Simulation summary

According to DFT (PBEsol), NiPbBi$_2$ (Pnma, no. 62) has a magnetic moment of 0.00 μB/atom.